SiO$_{2}$(101) (α-cristobalite, 4.9 single silanols/nm²), band of the Hf-O stretch of OH bonded to Hf (one mode per cell) at the reacting site after the step Hf-O-H* + SiH3(NiPr2) → Hf-O-SiH3* + HNiPr2 (earlier: HfCl4 binds at O-H and loses Cl as HCl, then H2O replaces the grafted group's Cl with OH, releasing HCl (three times)), 1.6 nm² cell / PBEsol (remark: not checked against measurements; the product may have lower forms; less sure, as it couples to atoms that were held) / IR intensity per cell with the field normal to the surface 0.1 km/mol
(2×1) phase of H-covered Si(001), band of the scissor of GeH2 bonded to two Si (2 modes per cell) at the reacting site before the step H* + H* → H2(g) (with one atom from each of two neighbouring top atoms that aren't dimerised (GeH-H and GeH-H); each site atom also has an outer H), 2.4 nm² cell / rev-vdW-DF2 (remark: not checked against measurements) / IR intensity per cell with the field normal to the surface 18 km/mol